Simulation summary

compound, symmetry, functional, result
AgAuPd₂Sn, "P3m1, No. 156", r2SCAN meta-GGA, N(E) within ~0.2 eV of EF 0.420 states/eV per atom; orientationally averaged unscreened plasma frequency 6.288 eV; free-carrier plasma energy in the ab plane 6.732 eV; Drude plasma frequency for light polarized along c 5.289 eV; (ρλ)_avg over directions 11.12 10⁻¹⁶ Ω m²; in-plane ρ0 × λ (⊥ c) 9.968 10⁻¹⁶ Ω m²
CN₃Zr₄, "Cmmm, No. 65", vdW-DF3-opt2, N(E) within ~0.2 eV of EF 0.302 states/eV per atom